DFT results

tetragonal AlInPd<sub>2</sub>Ni<sub>2</sub>Zr<sub>2</sub> (space group P-4m2) | DFT (r2SCAN) | average partial charge on zirconium by Bader partitioning: 1.63 e | average partial charge on nickel by Bader partitioning: -0.88 e | average partial charge on palladium by Bader partitioning: -1.41 e | average partial charge on indium by Bader partitioning: 0.08 e | average partial charge on aluminum by Bader partitioning: 1.25 e
AuZnGe (space group F-43m) | DFT (r2SCAN) | average partial charge on gold by Bader partitioning: -0.91 e | average partial charge on zinc by Bader partitioning: 0.60 e | average partial charge on germanium by Bader partitioning: 0.31 e
monoclinic Ga<sub>2</sub>PdCa<sub>2</sub> (space group C2/m) | DFT (r2SCAN) | average partial charge on calcium by Bader partitioning: 1.35 e | average partial charge on palladium by Bader partitioning: -1.22 e | average partial charge on gallium by Bader partitioning: -0.74 e
SrNi6Zn6 (space group Immm) | DFT (r2SCAN) | average partial charge on strontium by Bader partitioning: 1.29 e | average partial charge on nickel by Bader partitioning: -0.34 e | average partial charge on zinc by Bader partitioning: 0.12 e
monoclinic PdH<sub>6</sub>C<sub>4</sub>O<sub>4</sub> (space group P2<sub>1</sub>/m) | r2SCAN+rVV10 | average partial charge on palladium by Bader partitioning: 0.97 e | average partial charge on hydrogen by Bader partitioning: 0.07 e | average partial charge on carbon by Bader partitioning: 0.82 e | average partial charge on oxygen by Bader partitioning: -1.16 e
orthorhombic InSc<sub>2</sub>Te<sub>4</sub> (space group Cmcm) | r2SCAN+rVV10 | average partial charge on scandium by Bader partitioning: 1.68 e | average partial charge on indium by Bader partitioning: 0.76 e | average partial charge on tellurium by Bader partitioning: -1.03 e
orthorhombic CoCu<sub>2</sub>O<sub>3</sub> (space group Pmmn) | r2SCAN+U | average partial charge on copper by Bader partitioning: 1.12 e | average partial charge on cobalt by Bader partitioning: 1.38 e | average partial charge on oxygen by Bader partitioning: -1.21 e
Au2CuGa (space group Amm2) | DFT (r2SCAN) | average partial charge on gold by Bader partitioning: -0.51 e | average partial charge on copper by Bader partitioning: 0.33 e | average partial charge on gallium by Bader partitioning: 0.68 e
tetragonal IrSr<sub>2</sub>N (space group I-42d) | r2SCAN+rVV10 | average partial charge on strontium by Bader partitioning: 1.09 e | average partial charge on iridium by Bader partitioning: -0.84 e | average partial charge on nitrogen by Bader partitioning: -1.34 e
orthorhombic RuCrAs (space group Pnma) | DFT (r2SCAN) | average partial charge on chromium by Bader partitioning: 0.95 e | average partial charge on ruthenium by Bader partitioning: -0.42 e | average partial charge on arsenic by Bader partitioning: -0.53 e
orthorhombic Al<sub>2</sub>AmCmO<sub>6</sub> (space group Imm2) | DFT (r2SCAN) | average partial charge on aluminum by Bader partitioning: 2.60 e | average partial charge on americium by Bader partitioning: 2.08 e | Bader partial charge averaged over Cm sites: 2.11 e | average partial charge on oxygen by Bader partitioning: -1.56 e
monoclinic Na<sub>2</sub>Y<sub>3</sub>Te<sub>4</sub>O<sub>12</sub>Cl<sub>3</sub> (space group C2/c) | DFT (r2SCAN) | average partial charge on sodium by Bader partitioning: 0.89 e | average partial charge on yttrium by Bader partitioning: 2.32 e | average partial charge on tellurium by Bader partitioning: 2.33 e | average partial charge on chlorine by Bader partitioning: -0.77 e | average partial charge on oxygen by Bader partitioning: -1.31 e
Sr2PdPtIn4 (space group Amm2) | DFT (r2SCAN) | average partial charge on strontium by Bader partitioning: 1.36 e | average partial charge on palladium by Bader partitioning: -1.10 e | average partial charge on platinum by Bader partitioning: -1.50 e | average partial charge on indium by Bader partitioning: -0.03 e
triclinic C<sub>17</sub>H<sub>18</sub>O (space group P-1) | r2SCAN+rVV10 | average partial charge on carbon by Bader partitioning: 0.03 e | average partial charge on hydrogen by Bader partitioning: 0.04 e | average partial charge on oxygen by Bader partitioning: -1.22 e
trigonal RhFeSrO<sub>6</sub> (space group P312) | r2SCAN+U | average partial charge on strontium by Bader partitioning: 1.71 e | average partial charge on iron by Bader partitioning: 2.00 e | average partial charge on rhodium by Bader partitioning: 1.87 e | average partial charge on oxygen by Bader partitioning: -0.93 e
Co2Ni (space group C2/m) | DFT (r2SCAN) | average partial charge on cobalt by Bader partitioning: 0.09 e | average partial charge on nickel by Bader partitioning: -0.18 e
triclinic C<sub>14</sub>H<sub>17</sub>BF<sub>2</sub>N<sub>4</sub> (space group P-1) | r2SCAN+rVV10 | average partial charge on carbon by Bader partitioning: 0.20 e | average partial charge on hydrogen by Bader partitioning: 0.05 e | average partial charge on boron by Bader partitioning: 2.42 e | average partial charge on nitrogen by Bader partitioning: -1.11 e | average partial charge on fluorine by Bader partitioning: -0.86 e
HfRuGa (space group P-62m) | DFT (r2SCAN) | average partial charge on hafnium by Bader partitioning: 1.59 e | average partial charge on ruthenium by Bader partitioning: -1.46 e | average partial charge on gallium by Bader partitioning: -0.12 e
triclinic Y<sub>4</sub>La<sub>7</sub>Ca (space group P-1) | DFT (r2SCAN) | average partial charge on calcium by Bader partitioning: 1.03 e | average partial charge on lanthanum by Bader partitioning: -0.14 e | average partial charge on yttrium by Bader partitioning: 0.00 e
monoclinic Mo<sub>4</sub>Y<sub>2</sub>O<sub>15</sub> (space group P2<sub>1</sub>/c) | DFT (r2SCAN) | average partial charge on yttrium by Bader partitioning: 2.36 e | average partial charge on molybdenum by Bader partitioning: 2.77 e | average partial charge on oxygen by Bader partitioning: -1.05 e
Ba2Au2Al (space group C2/m) | DFT (r2SCAN) | average partial charge on barium by Bader partitioning: 1.19 e | average partial charge on gold by Bader partitioning: -1.80 e | average partial charge on aluminum by Bader partitioning: 1.22 e
monoclinic AlTe<sub>2</sub> (space group C2/m) | r2SCAN+rVV10 | average partial charge on aluminum by Bader partitioning: 1.92 e | average partial charge on tellurium by Bader partitioning: -0.96 e
trigonal Mo<sub>2</sub>WTe<sub>6</sub> (space group P3m1) | r2SCAN+rVV10 | average partial charge on tungsten by Bader partitioning: 0.73 e | average partial charge on molybdenum by Bader partitioning: 0.68 e | average partial charge on tellurium by Bader partitioning: -0.35 e
orthorhombic PdTe<sub>2</sub> (space group Cmce) | r2SCAN+rVV10 | average partial charge on palladium by Bader partitioning: -0.16 e | average partial charge on tellurium by Bader partitioning: 0.08 e
orthorhombic Al<sub>3</sub>Cu<sub>2</sub>NiHf<sub>2</sub>Sc (space group Amm2) | DFT (r2SCAN) | average partial charge on scandium by Bader partitioning: 1.56 e | average partial charge on hafnium by Bader partitioning: 1.45 e | average partial charge on nickel by Bader partitioning: -3.07 e | average partial charge on copper by Bader partitioning: -2.25 e | average partial charge on aluminum by Bader partitioning: 1.04 e
orthorhombic In<sub>2</sub>Au<sub>3</sub>Sb (space group Cmcm) | DFT (r2SCAN) | average partial charge on gold by Bader partitioning: -0.64 e | average partial charge on indium by Bader partitioning: 0.75 e | average partial charge on antimony by Bader partitioning: 0.44 e
monoclinic In<sub>4</sub>Cu<sub>2</sub>La<sub>3</sub> (space group C2/m) | DFT (r2SCAN) | average partial charge on lanthanum by Bader partitioning: 1.38 e | average partial charge on copper by Bader partitioning: -0.68 e | average partial charge on indium by Bader partitioning: -0.70 e
triclinic LaO<sub>2</sub> (space group P-1) | DFT (r2SCAN) | average partial charge on lanthanum by Bader partitioning: 2.12 e | average partial charge on oxygen by Bader partitioning: -1.06 e
trigonal TlYSe<sub>2</sub>O<sub>8</sub> (space group P-3m1) | DFT (r2SCAN) | average partial charge on thallium by Bader partitioning: 0.87 e | average partial charge on yttrium by Bader partitioning: 2.38 e | average partial charge on selenium by Bader partitioning: 3.05 e | average partial charge on oxygen by Bader partitioning: -1.17 e
trigonal Os<sub>2</sub>Rb<sub>3</sub>CsO<sub>8</sub> (space group P-3m1) | DFT (r2SCAN) | average partial charge on cesium by Bader partitioning: 0.88 e | average partial charge on rubidium by Bader partitioning: 0.89 e | average partial charge on osmium by Bader partitioning: 2.30 e | average partial charge on oxygen by Bader partitioning: -1.02 e
orthorhombic MgSO<sub>4</sub> (space group Pmn2<sub>1</sub>) | DFT (r2SCAN) | average partial charge on magnesium by Bader partitioning: 1.80 e | average partial charge on sulfur by Bader partitioning: 4.11 e | average partial charge on oxygen by Bader partitioning: -1.48 e
monoclinic Zn<sub>2</sub>PtCa<sub>8</sub> (space group Cm) | DFT (r2SCAN) | average partial charge on calcium by Bader partitioning: 1.09 e | average partial charge on platinum by Bader partitioning: -3.45 e | average partial charge on zinc by Bader partitioning: -2.62 e